formula  symmetry  method  magnetic moment per atom [Bohr magnetons per atom]
BaHfSe3  P63/mmc  r²SCAN+rVV10  0.0